At the hybrid DFT (HSE06) level, tetragonal Li₂InGaSe₄ (#82) shows a cell volume per atom of 24.9 Å³/atom.
At the revM06 level, cubic trisodium antimonide (+1% uniaxial strain along [001]) shows a calculated smallest direct gap of 2.664 eV, an elastic strain energy of 0.057 meV per atom and a uniaxial stress σ (positive in tension) of 0.116 GPa. In experiments on Na3Sb (hexagonal, Na3As type, P63/mmc), the band gap is 1.1 eV (n-type).
According to HSE12s, ScCo2Ag (P4/mmm) has a calculated band gap of 0.00 eV.
According to SCAN, cubic InB₃N₄ (#215) (+2% biaxial strain in the (111) plane) has a calculated smallest direct gap of 3.656 eV.
At the PET-OMAD-S (machine-learned potential) level, monoclinic Sc₄Si₃Ge (#8) shows a Hill shear modulus of 68.18 GPa, an isotropic Young's modulus in the Voigt–Reuss–Hill (VRH) scheme of 166.7 GPa, a largest normal-mode wavenumber at the simulation cell's Brillouin-zone center of 391.2 cm^-1, an excess enthalpy over a mechanical mixture of Cmcm ScSi and Cmcm ScGe of 4.676 meV per atom, a polycrystalline Poisson's ratio ν (Hill average) of 0.223 and a vL (polycrystal) of 6.984 km s⁻¹.
According to r2SCAN+SOC, rhombohedral perovskite LaCuO₃ (+1.2% uniaxial strain along [0001]) has a calculated band gap of 0.00 eV.
According to hybrid DFT (HSE06), SrHfO3 (R-3) (-1% biaxial strain in the (0001) plane) has a calculated band gap of 6.27 eV. Measurements on unstrained SrHfO3 (cubic perovskite, Pm-3m) find a band gap of 6.1 eV.
According to DFT (r2SCAN), tetragonal Hf₂Ru (#139) has an ab-plane ρ × λ of 8.172 10⁻¹⁶ Ω m² and an out-of-plane (c-axis) ρλ product of 19.49 10⁻¹⁶ Ω m².
According to DFT (PBEsol), tetragonal Al₃BN₂P₂ (#115) has a ΔHf of -0.77 eV/atom.
According to hybrid DFT (HSE06), orthorhombic Ta₄CuAg₂ (#65) has an elastic-constant Debye temperature TD of 301.4 K.
At the DFT (r2SCAN) level, tetragonal Fr₂RhF₅ (#123) (-3% biaxial strain in the (001) plane) (remark: without LO-TO splitting) shows a highest-frequency Γ mode without LO–TO splitting of 516 cm^-1.
At the DFT (r2SCAN) level, orthorhombic HfZr₂VN₄ (#47) (on the lattice of HfZr2TiN4) shows a net magnetization of 0.27 μ_B/atom.
At the DFT (r2SCAN) level, rhombohedral LaAgNiZn (#160) shows an ab-plane ρ × λ of 11.30 10⁻¹⁶ Ω m² and an out-of-plane (c-axis) ρλ product of 23.88 10⁻¹⁶ Ω m².
According to rev-vdW-DF2, tetragonal Y₂Sc₄In₂PN (#139) has a ΔHf of -0.97 eV/atom.
According to DFT (LDA), trigonal NbWSiC₃ (#156) (-0.8% biaxial strain in the (10-10) plane) has a cell volume per atom of 12.0 Å³/atom.
According to DFT (r2SCAN), orthorhombic SrMgS₄ (#23) has a directional harmonic mean hole mass ⟨1/mh*⟩⁻¹ of 0.823 m_e.